DFT results

Crystal & Symmetry & System & Method & Remark & Result \\
\hline
orthorhombic NaLaHf$_{2}$O$_{6}$ & Amm2 & external pressure of 4 GPa & DFT (PBE) & doubtful & average electron effective mass 1.11 m_0 \\
monoclinic NbTi$_{3}$O$_{8}$ & P2/m & (010) in-plane biaxial strain of -1% & SevenNet-l3i5 (machine-learned potential) & - & strain energy 2.264 meV atom⁻¹; ⟨σ$_{∥}$⟩ (tension positive) -3.295 GPa \\
rhombohedral ordered CdSe$_{0.5}$Te$_{0.5}$ & R3m & (0001) in-plane biaxial strain of +1% & DFT (PBEsol) & - & strain energy 1.253 meV atom⁻¹; ⟨σ$_{∥}$⟩ (tension positive) 0.765 GPa \\
trigonal ScTaP$_{2}$ & P$\bar{3}$m1 & (0001) in-plane biaxial strain of +3% & DFT (PBEsol) & - & atomic volume 17.6 Å³/atom \\